First-principles data

As on Si's site next to interstitial C in 4H-SiC (P63mc) (in its lowest form at each charge) was studied in r²SCAN (remark: not checked against measurements), where its (0/-1) level relative to the valence band maximum equals 1.74 eV, its linear pressure coefficient of ε(0/-1) − E_VBM equals 4 meV/GPa and its shift per unit pressure of the (0/-1) trap depth measured from the conduction band edge, EC − ET equals -1 meV/GPa.